When ZrO2 (Pca21) (polar orthorhombic structure, axes b < c < a, in tension along [001], other stresses relaxed) is calculated with r2SCAN, the length of the most stretched Zr–O bond at 7.9% tensile strain is 2.368 Å, the length of the most stretched Zr–O bond at 8.8% tensile strain is 2.458 Å and the length of the most stretched Zr–O bond at 10% tensile strain is 2.674 Å.